Ta2V3Mo (R-3m, No. 166) / DFT-r2SCAN / near-Fermi-level density of states (DOS, window half-width ≈ 0.4 eV) 0.677 states/eV per atom
Fe3Co4Al (P4/mmm, No. 123), Ru_Co center, 1 out of 16 / DFT-PBEsol / near-Fermi-level density of states (DOS, window half-width ≈ 0.4 eV) 0.700 states/eV per atom / spin polarisation in the vicinity of the Fermi level -41.64 % / maximum local spin moment 2.808 μB
Ta4Ir5 (I4/mmm, No. 139), Cu_Ir center (next to 6 Ir and 6 Ta), 1 out of 15 / DFT-PBEsol / near-Fermi-level density of states (DOS, window half-width ≈ 0.4 eV) 0.663 states/eV per atom
Zr2PdAu3 (P4mm, No. 99), B_i^{0} center, 24-atom simulation cell / DFT-HSE06 / near-Fermi-level density of states (DOS, window half-width ≈ 0.4 eV) 0.296 states/eV per atom
Rb2NaHgF6 (Fm-3m, No. 225), In_Hg center, 1 out of 4 / DFT-r2SCAN (remark: doubtful: the average over energy may be far from the value at the Fermi level itself, and can even change the other way) / near-Fermi-level density of states (DOS, window half-width ≈ 0.4 eV) 0.390 states/eV per atom
CoSi (P2_1/c, No. 14) / DFT-PBEsol / near-Fermi-level density of states (DOS, window half-width ≈ 0.4 eV) 0.241 states/eV per atom
W (Pm-3n, No. 223), Pt_W center (12-fold site), 1 out of 32 / HLE17 / near-Fermi-level density of states (DOS, window half-width ≈ 0.4 eV) 0.567 states/eV per atom
IrIn6 (P4/mmm, No. 123), Ni_Ir center, 1 out of 4 / r2SCAN+rVV10 / near-Fermi-level density of states (DOS, window half-width ≈ 0.4 eV) 0.442 states/eV per atom